formula, symmetry, case, method, remark, ΔE_sub [eV]
Br₄Cs₂Pd, P4/mmm, "point defect Te_Br, 1-in-16 replacement", MACE-MPA-0 (machine-learned potential), -, 2.0
MoS₃TeW, P3m1, "point defect Cl_S (site 2 of 3), 1-in-12 replacement", LDA, doubtful: it includes the strain energy of another functional's geometry, 1.0
InN₆Sc₅, C2/m, "point defect S_N (next to 1 In and 5 Sc), 1-in-12 replacement", PBEsol, -, 1.2
WMo2S4Se2, P3m1, "As substituting for Se (next to 3 Mo), 1 in 8", PET-MAD-S 1.6 (machine-learned potential), doubtful: it includes the strain energy of another functional's geometry, 1.0
AlNi₂SbTi₂, R3m, "point defect Y_Ti (site 1 of 2), 1-in-8 replacement", PET-MAD-S 1.6 (machine-learned potential), -, 0.3
TaNbAl6, C2/m, "Hg substituting for Al (next to 8 Al, 1 Nb and 3 Ta), 1 in 18", revPBE, doubtful: it includes the strain energy of another functional's geometry, 0.8
Co2ZrSi2, I4/mmm, "Nb substituting for Zr, 1 in 5", BLYP, doubtful: it includes the strain energy of another functional's geometry, 1.4
C₂CaCdO₆, R3̄, "point defect B_C, 1-in-8 replacement", PBEsol, -, -0.6
AsB₂Sb, P4̄m2, "point defect Ge_Sb, 1-in-8 replacement", PBE+D3(BJ), doubtful: it includes the strain energy of another functional's geometry, -0.3
SeZn, Imm2, "point defect Cl_Se, (110)-oriented, in-plane biaxial strain of -0.75%, 1 of 16 sites doped", PET-MAD-S 1.6 (machine-learned potential), -, 0.2
WMo3S4Te4, P3m1, "Cl substituting for S (site 3 of 4), 1 in 16", r²SCAN, doubtful: it includes the strain energy of another functional's geometry, 0.7
SeTeW, P6̄m2, "point defect P_Se, 1-in-8 replacement", rev-vdW-DF2, -, 0.9
ZrPt3Si4, Pm, "As substituting for Si (site 3 of 4), 1 in 16", PBE, -, 0.2
GeSi₃, P3m1, "point defect As_Ge, (0001)-oriented, in-plane biaxial strain of -1.5%, 1 of 9 sites doped", PBE, -, 0.5
C₆Li, Cmmm, "point defect B_C, 1-in-24 replacement", r²SCAN, doubtful: it includes the strain energy of another functional's geometry, -0.9
AlAs₂Ga, I4̄m2, "point defect Ge_As (next to 2 Al and 2 Ga), 1-in-16 replacement", PET-OMat-S (machine-learned potential), -, 1.3